DFT results

Calculations on a H interstitial adjacent to a H interstitial in zircon-type hafnium silicate (charge -1, spin 1/2, about C2 symmetry, nucleus: O with 1 Si at 1.70 Å and 2 Hf at 2.10 to 2.22 Å, 2.57 Å from the atom with the most spin, mean of 2 alike) with DFT-HSE06 (remark: this charge is never the stable one) yield a principal ¹⁷O hyperfine value (smallest in size) of -11.5 MHz, a principal ¹⁷O hyperfine value (middle in size) of -11.8 MHz, a principal ¹⁷O hyperfine value (largest in size) of -20.8 MHz and a core-polarization part of the isotropic ¹⁷O hyperfine coupling of 2.12 MHz.